Computed values

HSE06 gives In_W in 2H-tungsten diselenide (remark: not checked against measurements) an emission width at 300 K (electron capture at charge 0) of 0.16 eV.

HSE06 predicts that F_S in molybdenite (molybdenum disulphide) (space group P6_3/mmc) (remark: this method missed its lab check on levels) has an emission width at 300 K (electron capture at charge +1) of 0.33 eV.